Computed values

When Be at the Σ5 (310)[001] symmetric tilt grain boundary in bcc Mo (most stable interstitial site, one solute atom per 0.78 nm²) is calculated with DFT (r2SCAN) (remark: this method missed its lab check), the E_seg vs. substitutional solute in bulk Mo (E_seg < 0: segregation favored) is -1.16 eV.